| Crystal | Symmetry | Method | Theoretical VBM–CBM gap [eV] |
|---|---|---|---|
| Ta6NbRu5 | Immm | r²SCAN | 0.0 |